DFT results

When AgCo4CuNa2O8 (space group P-1, no. 2) is calculated with rSCAN (remark: doubtful: it includes the strain energy of another functional's geometry), the energy of mixing from NaAgCo2O4 and NaCuCo2O4 in the C2/m structure is 11.03 meV/atom.